- Au<sub>3</sub>BiInSb (Cmme, orthorhombic), 2:2 superlattice: DFT (PBEsol) mean atomic volume 23.3 Å^3/atom